Computed values

* adsorbate-free amorphous HfO2, reaction Ru(dmbd)(CO)3 → Ru(dmbd)(CO)2* + CO (Ru(dmbd)(CO)3 = tricarbonyl(2,3-dimethylbutadiene)ruthenium), lateral cell area 1.19 nm², under 10 Pa of gas: transition-state theory on HSE06-D3(BJ)//r2SCAN+rVV10 (remark: r2SCAN+rVV10 missed its lab check on sticking probabilities; a lower path may exist; one patch of a glass that a learned potential made) activation energy of the reaction from the adsorbed state, from the local Arrhenius slope at 250 °C 1.38 eV, log10 k_fwd (k_fwd in s⁻¹, adsorbed reactant) at 250 °C -1.2, log10 of the backward rate constant (s⁻¹) at 250 °C 8.5, log10 of the reaction probability per surface collision at 250 °C -7.9
* bare TiN(100) surface, reaction RuO4 → RuO3* + O* at a full inhibitor layer of diethyl sulfide (bound by Et2S → C2H5S* + C2H5*; 2.2 per nm²), slab cell with a surface area of 1.78 nm²: optB88-vdW//r2SCAN+rVV10 (remark: not checked against measurements; an unconfirmed saddle; its electronic state is in doubt; other bonds change too) Ea from the adsorbed state 0.08 eV